First-principles data

crystal	space group	method	result
CsRbTlF₃	No. 11	DFT (r2SCAN)	calculated energy gap 3.78 eV
AgSn₂BrCl₄	No. 12	r2SCAN+rVV10	volume 24.8 Å3/atom
AcCrRuO₆	No. 5	r2SCAN+U	d_NN(Cr–O) 1.85 Å; d_NN(Ru–O) 1.93 Å; d_NN(Ac–O) 2.49 Å
Mg₂AgAu	No. 123	DFT (r2SCAN)	density of states at the Fermi energy 0.27 per eV per atom
CdBeTe₂	No. 8	r2SCAN+rVV10 shifted to the HSE06 gap	calculated onset energy in excess of the band gap E_g 0.22 eV; energy at which direct absorption first reaches 10 per micrometre 3.26 eV; 589 nm absorption coefficient due to k-conserving transitions 0.00 per μm; maximum theoretical PV efficiency for a 0.5-micrometer-thick absorber (direct absorption only) 9.5 %
Gd₂ReB₆	No. 55	DFT (r2SCAN)	d_NN(B–B) 1.73 Å; d_NN(Re–B) 2.37 Å; d_NN(Gd–B) 2.62 Å
CuPdF4	Pc	DFT (r2SCAN)	hole effective mass m_h* at 6° from [001] 3.8 m_e; m_h* (∥ b) 4.5 m_e; effective mass of holes at 6° to the bc-plane normal 14 m_e
Cs₂Cu(SeO₄)₂	No. 2	hybrid DFT (HSE06)	calculated direct gap E_g^dir 4.19 eV